Calculated properties

Q: What does hybrid DFT (HSE06) give for the (100) surface of Ba3In2Ge2 [Immm] (11.2 Å film)?
A: The average DOS within approximately ±0.2 eV of the Fermi level is 0.858 states/eV per atom.

Q: What does DFT (PBEsol) give for the Ca3CuN2O (110) surface [#123] (4.9 Å film)?
A: The average DOS within approximately ±0.2 eV of the Fermi level is 0.729 states/eV per atom.

Task: estimate the HSE03 result for the (10-10) surface of Mg4AuZn3 [R-3m] (5.3 Å film).
Answer: average DOS within approximately ±0.2 eV of the Fermi level 0.364 states/eV per atom

Task: estimate the HSE12s+SOC result for a slab model of the (110) surface of ScPt2In (about 7 Å thick, with Al for the outermost In) (remark: doubtful).
Answer: average DOS within approximately ±0.2 eV of the Fermi level 0.319 states/eV per atom